Simulation summary

At the r²SCAN level, the (110) surface of ThNiSi (I41md) (4.3 Å film) shows a mean distance to the closest neighbouring atom of 2.394 Å, a film thickness measured between the outermost atomic centers of 2.825 Å and a minimum distance between any two atoms of 2.228 Å.

According to r2SCAN+rVV10, a sheet of MnGeCl4 (C2/m) (1 layer) has a mean distance to the closest neighbouring atom of 2.560 Å, a geometric thickness (center to center of the outermost atoms) of 2.893 Å, an a of 3.746 Å and a cell length b of 6.599 Å.

According to r²SCAN, a PdNiSn2(10-10) slab (P-3m1, No. 164) (13.9 Å thick) has a mean distance to the closest neighbouring atom of 2.588 Å, a film thickness measured between the outermost atomic centers of 12.32 Å and a minimum distance between any two atoms of 2.540 Å.

According to r²SCAN, a Rh4Pt5(110) slab (I4/mmm, No. 139) (11.6 Å thick) has a mean distance to the closest neighbouring atom of 2.688 Å, a film thickness measured between the outermost atomic centers of 9.572 Å and a minimum distance between any two atoms of 2.661 Å.

According to r²SCAN, a V5Mo(100) slab (C2/m, No. 12) (11.0 Å thick) has a mean distance to the closest neighbouring atom of 2.477 Å, a film thickness measured between the outermost atomic centers of 9.505 Å and a minimum distance between any two atoms of 2.339 Å.

According to GGA-PBEsol, a L12 CrPt3(111) slab (Pm-3m, No. 221) (4.5 Å thick) has a mean distance to the closest neighbouring atom of 2.602 Å, a film thickness measured between the outermost atomic centers of 2.284 Å and a minimum distance between any two atoms of 2.602 Å.

According to r2SCAN+rVV10, a 2D sheet of MoTe2 (P63mc, No. 186) (2-layer-thick film) has a mean distance to the closest neighbouring atom of 2.720 Å, a geometric thickness (center to center of the outermost atoms) of 10.86 Å and an average interlayer distance d of 7.269 Å.

At the r²SCAN level, a Sc4PtIn3(110) slab (P4/mmm, No. 123) (11.4 Å thick) shows a mean distance to the closest neighbouring atom of 2.965 Å, a film thickness measured between the outermost atomic centers of 9.327 Å and a minimum distance between any two atoms of 2.623 Å.

According to GGA-PBEsol, a Ba2SrIn2As4(010) slab (C2/m, No. 12) (6.5 Å thick) has a mean distance to the closest neighbouring atom of 2.772 Å, a film thickness measured between the outermost atomic centers of 5.547 Å and a minimum distance between any two atoms of 2.383 Å.

At the GGA-PBEsol level, a (001)-cut slab of Ag2In (thickness ≈ 12 Å, indexed as {0001} in the underlying hexagonal cell, Sn substituted for the outermost In) shows a mean distance to the closest neighbouring atom of 2.908 Å, a geometric thickness (center to center of the outermost atoms) of 9.937 Å and a distance from a substituent to the closest unsubstituted atom of the slab of 2.951 Å.

According to GGA-PBEsol, a (100)-cut slab of HfRhPtIn (~8 Å thick, outermost In replaced by Pb) has a mean distance to the closest neighbouring atom of 2.754 Å, a geometric thickness (center to center of the outermost atoms) of 7.250 Å and a distance from a substituent to the closest unsubstituted atom of the slab of 2.962 Å.

At the r²SCAN level, a Mn3Co3Si2(11-20) slab (R3m, No. 160) (5.9 Å thick) shows a mean distance to the closest neighbouring atom of 2.376 Å, a film thickness measured between the outermost atomic centers of 4.701 Å and a minimum distance between any two atoms of 2.325 Å.

According to HSE, the (10-11) surface of Li4BaAs2 (R-3m) (11.4 Å film) has a mean distance to the closest neighbouring atom of 2.690 Å, a film thickness measured between the outermost atomic centers of 11.49 Å and a minimum distance between any two atoms of 2.529 Å.

At the r²SCAN level, an In4AlN2As3(11-20) slab (R3m, No. 160) (5.9 Å thick) shows a mean distance to the closest neighbouring atom of 2.239 Å, a film thickness measured between the outermost atomic centers of 4.928 Å and a minimum distance between any two atoms of 1.785 Å.

At the r²SCAN level, a HfCoAl2(001) slab (Cmcm, No. 63) (13.2 Å thick) shows a mean distance to the closest neighbouring atom of 2.455 Å, a film thickness measured between the outermost atomic centers of 12.38 Å and a minimum distance between any two atoms of 2.379 Å.

According to GGA-PBEsol, a (11-20)-cut slab of RuAgCu2 (~8 Å thick, outermost Ag replaced by Pt) has a mean distance to the closest neighbouring atom of 2.464 Å, a geometric thickness (center to center of the outermost atoms) of 6.819 Å and a distance from a substituent to the closest unsubstituted atom of the slab of 2.533 Å.

According to HSE, an In2Al3P2As3(100) slab (C2, No. 5) (4.5 Å thick) has a mean distance to the closest neighbouring atom of 2.500 Å, a film thickness measured between the outermost atomic centers of 3.432 Å and a minimum distance between any two atoms of 2.330 Å.

At the GGA-PBEsol level, a (010)-cut slab of Ga3Al2NP4 (thickness ≈ 8 Å, indices referred to the ordered cell, As substituted for the outermost P) shows a mean distance to the closest neighbouring atom of 2.168 Å, a geometric thickness (center to center of the outermost atoms) of 6.614 Å and a distance from a substituent to the closest unsubstituted atom of the slab of 2.388 Å.

At the HSE06+D3 level, a 2D sheet of Ca2CdI6 (P-31m, No. 162) (4-layer-thick film) shows a mean distance to the closest neighbouring atom of 3.049 Å.

At the GGA-PBEsol level, an AgIn2Te3I(010) slab (Cm, No. 8) (8.9 Å thick) shows a mean distance to the closest neighbouring atom of 2.718 Å, a film thickness measured between the outermost atomic centers of 7.772 Å and a minimum distance between any two atoms of 2.614 Å.

At the r²SCAN level, a Ti3Te(111) slab (Pm-3m, No. 221) (9.4 Å thick) shows a mean distance to the closest neighbouring atom of 2.787 Å, a film thickness measured between the outermost atomic centers of 7.658 Å and a minimum distance between any two atoms of 2.741 Å.

At the r²SCAN level, a Ba2ScO4(001) slab (I4/mmm, No. 139) (13.2 Å thick) shows a mean distance to the closest neighbouring atom of 2.268 Å, a film thickness measured between the outermost atomic centers of 10.86 Å and a minimum distance between any two atoms of 2.081 Å.

At the r²SCAN level, a Sc2Cu2Sn(100) slab (P4/mbm, No. 127) (3.5 Å thick) shows a mean distance to the closest neighbouring atom of 2.681 Å, a film thickness measured between the outermost atomic centers of 2.047 Å and a minimum distance between any two atoms of 2.629 Å.

At the r²SCAN level, a La2WMoC3(010) slab (Cm, No. 8) (8.5 Å thick) shows a mean distance to the closest neighbouring atom of 2.162 Å, a film thickness measured between the outermost atomic centers of 7.058 Å and a minimum distance between any two atoms of 1.982 Å.

At the r²SCAN level, a LiTaO2(11-20) slab (P63/mmc, No. 194) (5.8 Å thick) shows a mean distance to the closest neighbouring atom of 1.958 Å, a film thickness measured between the outermost atomic centers of 4.257 Å and a minimum distance between any two atoms of 1.934 Å.

At the r²SCAN level, a LaNi2BiAs(100) slab (P4/nmm, No. 129) (6.6 Å thick) shows a mean distance to the closest neighbouring atom of 2.559 Å, a film thickness measured between the outermost atomic centers of 4.896 Å and a minimum distance between any two atoms of 2.266 Å.

According to r²SCAN, a Hf2S3(010) slab (C2/m, No. 12) (5.3 Å thick) has a mean distance to the closest neighbouring atom of 2.498 Å, a film thickness measured between the outermost atomic centers of 3.707 Å and a minimum distance between any two atoms of 2.478 Å.

According to HSE, a Fr2RbLuF6(110) slab (Fm-3m, No. 225) (6.8 Å thick) has a mean distance to the closest neighbouring atom of 2.360 Å, a film thickness measured between the outermost atomic centers of 5.421 Å and a minimum distance between any two atoms of 2.099 Å.

At the r²SCAN level, an InAl2B2As5(11-20) slab (R3m, No. 160) (3.8 Å thick) shows a mean distance to the closest neighbouring atom of 2.177 Å, a film thickness measured between the outermost atomic centers of 3.052 Å and a minimum distance between any two atoms of 1.968 Å.

At the r²SCAN level, a Sr2Au2PAs(11-20) slab (P-6m2, No. 187) (6.6 Å thick) shows a mean distance to the closest neighbouring atom of 2.688 Å, a film thickness measured between the outermost atomic centers of 4.897 Å and a minimum distance between any two atoms of 2.425 Å.

At the r²SCAN level, an alpha-Cu3V2O8(001) slab (P-1, No. 2) (12.1 Å thick) shows a mean distance to the closest neighbouring atom of 1.753 Å, a film thickness measured between the outermost atomic centers of 10.59 Å and a minimum distance between any two atoms of 1.662 Å.

At the r²SCAN level, an Ag3Te(10-10) slab (P63/mmc, No. 194) (10.7 Å thick) shows a mean distance to the closest neighbouring atom of 2.836 Å, a film thickness measured between the outermost atomic centers of 9.204 Å and a minimum distance between any two atoms of 2.786 Å.